Simulation summary

1. Ge(110) with a single hydrogen atom chemisorbed on each first-layer germanium atom, etch step (*Ge)(*GeH)2GeH + Cl2(g) → (*Ge)(*GeH)GeHCl + *GeHCl (Cl2 breaking the Ge-Ge chain bond), lateral cell size: 1.36 nm²: HSE06-D3(BJ)//r²SCAN+rVV10 (remark: its k-points omit Γ, so the gap may be too wide) calculated electronic gap of the starting thin slab model, counting surface states 2.47 eV, energy of the highest occupied state of the initial slab, referenced to vacuum -5.14 eV, slab conduction band minimum (CBM) including surface states, relative to vacuum, before reaction -2.67 eV, calculated gap between the highest occupied and lowest unoccupied levels of the thin slab, surface states included, after the step and loss of any gaseous product 2.36 eV, highest occupied energy level of the slab relative to vacuum after the reaction step and removal of any gaseous product -5.50 eV, E_LUMO of the reacted slab (E_vac = 0, any gas product removed) -3.14 eV
2. gas-phase dissociation CoH(iPr-amd) → CoH + iPr-amd, iPr-amd: N,N'-diisopropylacetamidinato: B2GP-PLYP-D3(BJ)//ωB97X-D3(BJ) (remark: not checked against measurements; the double hybrid and the other functionals disagree; spin-contaminated; an electronic state is unsure) 0 K bond dissociation energy 4.24 eV
3. near-interface V_C for SiO2 on polar-face 4H-SiC (model 3), interface 2: SiO2 on the (000-1) C-polar face of 4H-SiC, site 5.8 Å into the 4H-SiC, 4 Si neighbours: HSE06 (remark: one site in one model; shallow levels aren't counted) stable charge state in the p-type limit (EF at the top of the 4H-SiC valence band) 2 e, thermodynamically stable charge state with the Fermi level at the 4H-SiC CBM -2 e
4. diffusion of As along the Σ11 (113)[1-10] symmetric tilt GB in fcc Rh: r²SCAN (remark: this method missed its lab check) energy of substitutional As relative to the lowest-energy As configuration there 0.00 eV, relative energy of the substitutional As–vacancy pair on Rh sites, referenced to the most stable As state there 1.16 eV, ΔE_int for As (interstitial or interstitialcy, relative to the most stable As state there) 1.68 eV
5. w-AlN, Zr-Ca pair (Zr_Al–Ca_Al), charge -1, spin 1/2, about Cs symmetry, nucleus: Al with 4 N at 1.87 to 1.92 Å, 3.0 Å from the atom with the most spin: HSE06 ²⁷Al quadrupolar coupling constant -2.73 MHz, quadrupolar asymmetry parameter ηQ 0.38, integrated spin magnetization in the atom's Voronoi volume 0.018 electrons, PAW-sphere s spin population of the atom 0.003 electrons, d-projected spin magnetization within the atom's PAW sphere 0.006 electrons
6. non-crystalline In-Zn oxide of metal composition In:Zn = 1:1, Zn atom (with a share of the trapped electrons; neighbours O at 1.95, 1.98 and 2.05 Å; nearest metal In at 2.64 Å; 1.61 Å from the defect) at an O vacancy (charge 0; the missing O was bonded to 3 In and 1 Zn; nearest metals Zn at 1.6 Å, In at 2.0 Å, In at 2.0 Å, In at 2.9 Å and In at 3.1 Å): HSE06 on r²SCAN geometries (remark: such values missed their lab check; a learned potential made the glass) electric quadrupole interaction constant C_Q(⁶⁷Zn) 11.3 MHz, ηQ 0.58
7. non-crystalline In-Ga oxide of metal composition In:Ga = 1:1, O atom (bonded to 2 In and 2 Ga; to 1 In and 2 Ga without the defect; 3.94 Å from the defect) at an O vacancy (charge +2; the missing O was bonded to 1 In and 2 Ga; nearest metals In at 2.2 Å, Ga at 2.4 Å, Ga at 2.8 Å, In at 2.9 Å and In at 3.4 Å): r²SCAN (remark: not checked against measurements; a learned potential made the glass; includes a lasting rearrangement of the glass; without the cell's charged background, about 0.2 eV higher per unit of positive charge; with the core hole its sign may differ) initial-state ΔBE(O 1s) vs. the O mean in the defect-free film -0.07 eV, change in the atom's initial-state O 1s binding energy on introducing the defect -0.12 eV
8. wurtzite ZnO [P63mc], C on O's site, net spin 3 μB at charge +1 and 2 μB at charge 0: HISS + one-dimensional multiphonon theory with HSE06 coupling (remark: one charge is never the lowest (negative U); the carrier changes its orbital on the way; such values missed their lab check badly, and real capture can be far faster) hole-capture cross section of the 0 charge state at 300 K, direct multiphonon process 4.8e-18 cm²
9. V_O near the m-ZrO2(001)/a-SiO2 interface, 1.8 Å into the monoclinic ZrO2 from interface 2, at a site bonded to 3 Zr, Fermi level at the VBM of monoclinic ZrO2, against O2 molecules: HSE06 (remark: one site in one model; not converged with the cell's size; not checked against measurements) ΔHf (q = +2) -1.87 eV
10. lone Ir adatom at a square-microfaceted A step on Al(111): RPBE (remark: the adatom is metastable, as it's lower once it enters or rearranges the surface) E(step foot) − E(terrace) -1.354 eV
11. clean TiN(100), Si atom (in SiH3; bonded to 3 H, and to 2 Ti of the surface) of the adsorbed product of the step Si2H6 → SiH3* + SiH3*, surface coverage 0.86 nm⁻²: RPBE ΔSCF on r²SCAN+rVV10 geometries (remark: not checked against measurements; the product may have lower forms) work-function-corrected Si 2p3/2 BE shift (adsorbate-free surface Φ added) relative to Si bonded to 3 H and Si in gas-phase Si2H6 -4.00 eV
12. amorphous InGaZnO4 generated with a cooling rate of 3 K/ps, O atom (bonded to 1 Ga and 2 Zn; 2.83 Å from the defect) at an O vacancy holding one H (charge -1; as H on metal; the missing O was bonded to 2 Ga and 2 Zn; nearest metals Ga at 1.6 Å, Zn at 1.7 Å, Zn at 2.0 Å, Ga at 2.5 Å and Zn at 3.4 Å): HSE06 on r²SCAN geometries (remark: such values missed their lab check; a learned potential made the glass; it may ionize in a larger cell; metals trap two of the electrons, and in HSE06 such forms are almost never as stable as charge +1) ¹⁷O NMR quadrupolar coupling parameter C_Q 4.52 MHz
13. (Be, Hf)-codoped GaN in the rocksalt structure (12.5% and 12.5% of cation sites, respectively), fully relaxed, single Ga36Be6Hf6N48 SQS: LDA (remark: the same calculation in r2SCAN+rVV10 missed its lab check) energy relative to the wurtzite phase 599.1 meV per formula unit
14. InAlP2 [#115], F substituting for P (F_P): r²SCAN with HSE06 band edges (remark: a charge may not be stable) (0/-1) acceptor level above the valence band 2.17 eV, (0/-1) acceptor level below the conduction band 0.10 eV, (-1/-2) double acceptor level above the valence band 2.20 eV, (-1/-2) double acceptor level below the conduction band 0.07 eV
15. anatase TiO2 co-doped with 1 In and 1 V on Ti sites per 16 formula units, most stable of the configurations tested, unstressed P1 structure, axes as in ideal anatase with a ≤ b, single-domain constant-strain values at 0 K: LDA (remark: the same calculation in r2SCAN+rVV10 missed its lab check; the cell is polar, so this may be a frozen ferroelectric's response) directionally averaged static relative permittivity εr 48.0, εa(0) 69.8, static dielectric tensor component εbb 44.9, static permittivity εc 29.2
16. elementary step N2H4* → NH2NH* + H* on PF3-covered Mo(110) with 3.6 preadsorbed PF3 per nm², periodic surface cell of 1.12 square nanometres: optB88-vdW//rev-vdW-DF2 (remark: the same calculation in rev-vdW-DF2 missed its lab check on clean surfaces' barriers; the barrier may be too high, as the path starts above the reactants' lowest state; any barrier to entering the layer is left out) transition-state energy relative to the gas-phase reactant -1.46 eV
17. rutile (TiO2), Re substituting for Ti (Re_Ti), spin magnetic moments of 0 and 1 μB in charge states +3 and +2, respectively: DD-r²SCAN (remark: depends on the cell's size) mass-weighted structural difference ΔQ = (Σ mi ΔR_i²)^½ between charge states +3 and +2 2.39 amu^½ Å, maximum atomic displacement between charge states +3 and +2 0.11 angstrom
18. MoO2(OH)-NHMoO2OH + HF2⁻ reaction in water (Mo–N cleavage, cluster model of an oxidized Mo nitride surface), extra explicit H2O: 3, etchant: 1 mol/L, path: alternative to lowest found, mechanism: metal binds incoming group first: LC-ωPBE-D3(BJ)/SMD//B3LYP-D4 (remark: this method missed its lab check; the metal has fewer neighbors than in many solids, so may react far more easily than its film; the metal may hold too few waters; ωB97M-V's barriers on metals are below measured ones; forms with a further bridge, which can be much lower, were left out) Gibbs free energy barrier at 25 °C (largest rise from the reactants or any preceding minimum) 35.4 kJ/mol
19. reaction Si2H6* → 2 SiH3* on Ir(111) precovered with 2.5 Me-amd per nm², 1.61 nm² cell, Me-amd: N,N'-dimethylacetamidinate: r²SCAN+rVV10//rev-vdW-DF2 (remark: not checked against measurements; it may split as it lands; a bond is so stretched that an adsorbate may be little more than its pieces) reaction energy at infinite separation of the adsorbed species -4.21 eV
20. HfZrO4 [#7], Ga-C pair (Ga_Hf–C_O), polar ortho. phase, Hf and Zr (001) planes stacked alternately, O site of coordination number 4, net charge +1, C1 defect symmetry: PBEsol at r²SCAN's lattice average distance between the defect C atom and 2 neighboring O atoms 1.462 angstrom
21. zircon-type HfSiO4, Si-on-Hf antisite (Si_Hf), spin magnetic moments of 2 and 1 μB in charge states +2 and +1, respectively: HSE06 + one-dimensional multiphonon theory (remark: the same atoms are lower as another defect; a real capture probably passes through an excited state; such values missed their lab check badly, and real capture can be far faster) hole-capture cross section of the +1 charge state at 300 K, direct multiphonon process 2.4e-21 cm², hole-capture cross section of the +1 charge state at 150 K, direct multiphonon process 9.2e-23 cm², hole-capture cross section of the +1 charge state at 450 K, direct multiphonon process 1.2e-20 cm², nonradiative hole capture coefficient at 300 K, direct multiphonon emission, for a centre initially in charge state +1 1.4e-14 cm³/s, Ea(σp) near 300 K, q = +1 before capture 0.11 eV
22. non-crystalline In-Zn oxide of metal composition In:Zn = 1:3, Zn atom (bonded to 4 O; 3.30 Å from the defect) at interstitial H (charge -1; as a hydroxyl; nearest metals Zn at 2.4 Å, Zn at 2.9 Å, In at 2.9 Å, Zn at 2.9 Å and In at 3.0 Å): r²SCAN (remark: not checked against measurements; a learned potential made the glass; it may ionize in a larger cell; metals trap two of the electrons, and in HSE06 such forms are almost never as stable as charge +1; includes a lasting rearrangement of the glass; without the cell's charged background, about 0.2 eV higher per unit of positive charge; with the core hole its sign may differ) initial-state ΔBE(Zn 1s) vs. the Zn mean in the defect-free film -0.04 eV, change in the atom's initial-state Zn 1s binding energy on introducing the defect 0.01 eV
23. α-cristobalite SiO2(101) with 4.9 single Si-OH groups per nm², reaction O-Ni(acac)* + N2H4 → O-Ni(NHNH2)* + Hacac (co-reactant's ligand exchange; following O-H* + Ni(acac)2 → O-Ni(acac)* + Hacac; the grafted Ni is bonded to one O and one OH of the surface), 1.63 nm² simulation cell: ωB97M-V//r²SCAN+rVV10 (remark: not checked against measurements) E_ads of the unreacted molecule (negative = bound) -0.99 eV, reaction energy after desorption of the gaseous product, relative to the separated reactants 1.70 eV, reaction energy at the most stable site found, from separated reactants to separated products 1.32 eV, energy of reaction from isolated reactants to adsorbed products, before any product desorbs 0.33 eV, product desorption energy 1.37 eV
24. HfO2 in the polar orthorhombic Pca2_1 structure with Al replacing 3.12% and Y replacing 3.12% of the cations, charge-balanced by vacancies on 1.56% of the O sites, zero stress, single Hf30AlYO63 SQS, homogeneous polarization switching via the tetragonal phase: PBEsol (remark: not checked against measurements; the tetragonal structure is distorted) polarization switching barrier 56.3 meV per formula unit, energy of the switched state referenced to the as-built state, dopants staying on the same sites 8.2 meV per formula unit, half the switched polarization along c 48.5 μC/cm2
25. reaction Zr(CH3CH(CH2)CH3)CpCl2* + H* → ZrCpCl2* + CH3CH(CH3)CH3* on Al-terminated D023-ZrAl3(110): harmonic transition-state theory on r²SCAN+rVV10//rev-vdW-DF2 (remark: the same calculation in rev-vdW-DF2 missed its lab check on barriers) log₁₀(k1/s⁻¹), forward step, per site with θ = 1 for each adsorbed reactant, T = 200 °C 5.4, log₁₀(k1/s⁻¹), forward step, per site with θ = 1 for each adsorbed reactant, T = 300 °C 6.8, log₁₀(k1/s⁻¹), forward step, per site with θ = 1 for each adsorbed reactant, T = 400 °C 7.7, lg(k_rev/s⁻¹) at 300 °C, site-normalised, unit coverages -2.8
26. vacancy-compensated In-doped Pca2₁ HfO2, In on 6.25% of cation sites and vacancies on 1.56% of O sites, (111) layer under equibiaxial strain of 0%, one Hf30In2O63 special quasi-random cell, domain-wall-free polarization reversal through the tetragonal phase: HSE06 on r²SCAN+rVV10 geometries (remark: not checked against measurements) polarization switching barrier 63.3 meV per formula unit
27. O interstitial near the interfaces of a HfO2/SiO2/Si(110) gate stack, 1.6 Å into the amorphous HfO2 from interface 3, the second interface of SiO2 with HfO2, bonded to 2 Hf + 1 O at charge 0, bonded to 3 Hf at charge -2: HSE06 (remark: one site in one model; one charge is only metastable; the defect moves or rebonds away from this site; its depth differs with its charge; this method missed its lab check; includes rebonding) mass-weighted atomic displacement on charge capture or emission, ΔQ (-1/-2) 13.1 amu^½ Å
28. β-Si3N4(0001) with 6.0 NH2 and 6.0 NH per nm², Cl atom (bonded to Nb; accepting 2 H bonds from N; one of 5 alike) of intact adsorbed NbCl5, coverage 0.67 per nm²: r²SCAN ΔSCF on r²SCAN+rVV10 geometries (remark: not checked against measurements) initial-state contribution to the Cl 2p3/2 XPS shift relative to Cl bonded to Nb in the isolated NbCl5 molecule, averaged over 5 such atoms -1.65 eV
29. InMe3 adsorbed on hydroxylated α-Al2O3(0001), with 5.1 terminal OH and 5.1 bridging OH per nm², coverage 0.73 per nm², intact: RPBE-D3//r²SCAN+rVV10 (remark: not checked against measurements; partly dissociated, with a bond stretched by over 18%; a bond of the surface opens) E_ads (negative for stable adsorption) -0.81 eV
30. 4H-SiC, Pt substituting for Si (Pt_Si), 4H polytype, charge 0, spin 1, on the hexagonal site of Si, about Cs symmetry, nucleus: C with 3 Si at 1.85 to 1.86 Å and 1 Pt at 2.06 Å, 2.06 Å from the atom with the most spin: r²SCAN on HSE06 geometries (remark: the ground state is unsure; in a test radical the isotropic part was over 25% off the all-electron value) A_iso(¹³C) 23.5 MHz, ¹³C anisotropic hyperfine parameter b (A∥ = a + 2b) 11.0 MHz
31. additional zinc atom in the amorphous Na2Si2O5 matrix, charge state 0, ground-state site in each structural model, averaged over models: r²SCAN (remark: this method missed its lab check; a learned potential made the glass) minimum interatomic distance to Zn 2.04 angstrom
32. CH3C(C)C(C)CH2(ads) → CH2C(C)C(C)CH2(ads) + H(ads) on RuAl(110) with mixed Al/Ru termination: r²SCAN+rVV10//rev-vdW-DF2 (remark: the same calculation in rev-vdW-DF2 missed its lab check; the slab's lower magnetic state isn't used) transition-state energy relative to the adsorbed reactant 0.60 eV